Computed values

optB88-vdW predicts that Bi substituting for Si (BiSi) in Ta4SiSe8 (F-43m) (1 in 4) (remark: doubtful: it includes the strain energy of another functional's geometry) has a ΔE_sub of -0.1 eV.